At the r²SCAN level, NaReO$_4$ [I4$_1$/a] shows a vibrational Helmholtz energy A$_{vib}$ at 50 K of 68 meV atom⁻¹, a vibrational Helmholtz energy A$_{vib}$ at 100 K of 65 meV atom⁻¹, a vibrational Helmholtz energy A$_{vib}$ at 200 K of 51 meV atom⁻¹, a vibrational Helmholtz energy A$_{vib}$ at 298 K of 29 meV atom⁻¹, a vibrational Helmholtz energy A$_{vib}$ at 600 K of -74 meV atom⁻¹ and a vibrational Helmholtz energy A$_{vib}$ at 1000 K of -264 meV atom⁻¹. According to r²SCAN+rVV10 and r²SCAN, Rb$_4$OBr$_2$ [I4/mmm] has a wavenumber of the most intense infrared band of 238 1/cm, an infrared intensity I$_{IR}$ of the strongest IR-active phonon of 672 km/mol, a combined IR intensity of all vibrational modes of 1276 km/mol and an ω$_{LO}$,max of 302 1/cm. According to HSE06 with spin–orbit coupling, conduction-band electrons in Tl$_3$VS$_4$ [I$\bar{4}$3m] has a 600 K Seebeck coefficient when doped to 1e+18 carriers per cubic centimeter of -726 uV/K, a 600 K Seebeck coefficient when doped to 1e+19 carriers per cubic centimeter of -528 uV/K, a 600 K Seebeck coefficient when doped to 1e+20 carriers per cubic centimeter of -340 uV/K and a 600 K Seebeck coefficient when doped to 1e+21 carriers per cubic centimeter of -178 uV/K. According to HSE06 with spin–orbit coupling, conduction-band electrons in CuAlSiSe$_4$ [I$\bar{4}$] has a 600 K Seebeck coefficient when doped to 1e+18 carriers per cubic centimeter of -636 uV/K, a 600 K Seebeck coefficient when doped to 1e+19 carriers per cubic centimeter of -438 uV/K, a 600 K Seebeck coefficient when doped to 1e+20 carriers per cubic centimeter of -244 uV/K and a 600 K Seebeck coefficient when doped to 1e+21 carriers per cubic centimeter of -100 uV/K.